First-principles data

Mn4ScN5 [Immm] by PBEsol → enthalpy of formation -0.63 eV atom⁻¹
RbNaNiAs2 [Cmcm] by HSE06 → enthalpy of formation -0.51 eV atom⁻¹
Ba5Sr3Ca8Si8 [P4mm] by r²SCAN+rVV10 → enthalpy of formation -0.53 eV atom⁻¹
RuOs3 [P63/mmc] by revTPSS → enthalpy of formation -0.01 eV atom⁻¹